DFT results

1. La7Ag [No. 225]: r2SCAN principal EFG component Vzz at the Ag site 0.00 ×10²¹ V/m²
2. BaAlAs2 [No. 71]: r2SCAN+rVV10 ρλ figure of merit along the worst transport axis 186 ×10⁻¹⁶ Ω m²
3. DyPtGa [Pnma]: r2SCAN D(EF) 0.49 per eV per atom
4. Sc4GaAsSe2 [No. 10]: r2SCAN mean Bader atomic volume of scandium 11.6 Å³, mean Bader atomic volume of gallium 29.7 Å³, mean Bader atomic volume of arsenic 30.1 Å³, mean Bader atomic volume of selenium 29.7 Å³
5. Ni3GeAs [No. 59]: r2SCAN volume-normalised absorption cross-section of a small spherical particle in water over 400–700 nm 20 μm²/μm³, volume-normalised absorption cross-section of a small spherical particle in water over 700–1350 nm 6.0 μm²/μm³
6. BaLa2(Te3O8)(TeO3)2 [No. 15]: r2SCAN shifted to the HSE06 gap real part of the refractive index at 589 nm with the electric field 8° off the a axis 2.02, refractive index along the b axis at 589 nm 2.05, n(589 nm) nearly ⊥ ab 2.11
7. BaGa2Sb2O7 [No. 155]: r2SCAN shifted to the HSE06 gap long-wavelength refractive index 1.84, ε∞ 3.38, refractive index at a wavelength of 589 nm 1.88, optical birefringence (λ → ∞) 0.078, optical anisotropy Δn (589 nm) 0.093, Abbe no. 26
8. Ca5NbN5 [No. 8]: r2SCAN bulk modulus 93 GPa